* CsCuZnTiS4 (P2, no. 3): HSEsol calculated band gap 2.95 eV
* Sr2Hf3O8(100) (C2/m, no. 12): r2SCAN ionization energy 3.65 eV
* CdMnO3 (Pnma): r2SCAN+U with independent particles and r2SCAN+U's gap, where absorption reaches 1 per μm (remark: by direct transitions alone, 0.29 eV above the indirect gap) photon energy at which absorption reaches 1 per μm 0.87 eV
* Rb4LiSn8TeI3Cl16 (P1, no. 1): HSEsol calculated band gap with spin-orbit coupling 2.71 eV, density 3.60 g/cm³, energy above competing phases 44 meV/atom
* ThRhSn (P-62m), (10-10) surface: r2SCAN+rVV10 surface energy 1.56 J/m²
* Ba2Pt2Zn (I4/mmm): r2SCAN formation energy -0.64 eV per atom
* Ti5Ge3 (P6_3/mcm, no. 193): r2SCAN magnetic moment 0.00 μB per atom
* ZnInAl3As4Se (P1): HSE06 volume 24.0 Å³ per atom
* HgAs4 (P2_12_12_1, no. 19), temperature: 600, bands: hse06, carriers: electrons, doping: 19: AMSET without the carriers' screening of phonons (r2SCAN's bands fitted to HSE06's, with spin-orbit coupling) Seebeck coefficient with 10¹⁹ electrons per cm³ at 600 K by AMSET -333 μV/K, peak power factor with electrons at 600 K by AMSET 17.1 μW/(cm K²), peak power factor with electrons at 600 K by AMSET along the best axis 19.5 μW/(cm K²), ratio of the best axis's peak power factor with electrons at 600 K by AMSET to the worst axis's at that doping 1.6, peak figure of merit with electrons at 600 K for an assumed lattice 0.67
* NaGa4N4H (P3m1, no. 156): HSE06 volume 11.6 Å³ per atom
* Tb2ScNi6Al9 (P6/mmm, no. 191): r2SCAN (remark: 4f moments left out) magnetic moment 0.00 μB per atom
* calcite LuBO3: Boltzmann equation in r2SCAN share of the lattice thermal conductivity that is tunnelling between modes at 300 K by the Boltzmann equation in r2SCAN 2.55 %, ratio of the best direction's lattice thermal conductivity to the worst's at 300 K by the Boltzmann equation in r2SCAN 1.09, lattice thermal conductivity in its worst direction at 300 K by the Boltzmann equation in r2SCAN 8.61 W/(m K), mean width of the phonons, as a share of their frequency, in r2SCAN at 300 K 1.7 %, mean lattice thermal conductivity in r2SCAN at 300 K 8.87 W/(m K)